First-principles data

crystal	space group	theory	result
Au2AgMg	I-4m2, #119	r2SCAN	unscreened plasma energy of free electrons 8.14 eV; least unscreened plasma energy over polarisations 7.71 eV; plasmonic quality −ε1/ε2 at 633 nm 2.7; sunlight absorbed by an opaque piece 20 %; daylight through a 10 nm film 50 %; width of hyperbolic range 0.00 eV
PdBaO2	P4/mmm, #123	r2SCAN	mean Bader charge (Ba) 1.54 e; mean Bader charge (Pd) 0.77 e; mean Bader charge (O) -1.15 e